At the r²SCAN+U shifted to the HSE06 gap level, RbCeMgCl$_6$ [P$\bar{3}$1c, trigonal] shows a refractive index at 589 nm (across c) of 1.57 and a refractive index at 589 nm (along c) of 1.54.
At the r²SCAN+rVV10 level, BaSrCuGa [R3m, rhombohedral] shows a resistivity times mean free path along worst axis of 49.8 ×10⁻¹⁶ Ω m² and a spin polarisation of current of -2 %.